| compound | symmetry | system | theory | DOS near E$_F$ (about ±0.2 eV) [states/eV per atom] | elastic strain energy [meV atom⁻¹] | mean in-plane stress σ$_∥$ (positive = tensile) [GPa] |
|---|---|---|---|---|---|---|
| AlCu | P$\bar{6}$m2 | +1.6% (0001) biaxial strain | DFT-LDA | 0.253 | 4.146 | 3.088 |